Calculated properties

crystal; space group; system; functional; principal ¹⁷O hyperfine value (smallest in size) [MHz]; principal ¹⁷O hyperfine value (middle in size) [MHz]; principal ¹⁷O hyperfine value (largest in size) [MHz]; core-polarization part of the isotropic ¹⁷O hyperfine coupling [MHz]
monoclinic HfO2; P21/c; Nb on Hf's site next to Zr on Hf's site, charge -1, spin 1, about C1 symmetry, nucleus: O with 3 Hf at 2.13 to 2.21 Å and 1 Nb at 2.22 Å, 2.22 Å from the atom with the most spin; HSE06; 1.64; -1.84; 4.64; 1.17
m-ZrO2; -; gallium-tantalum pair (GaZr–TaZr), charge -1, spin 1/2, about C1 symmetry, nucleus: O with 3 Zr at 2.14 to 2.25 Å and 1 Ta at 2.22 Å, 2.22 Å from the atom with the most spin; HSE06; -1.19; 4.53; 6.34; 0.06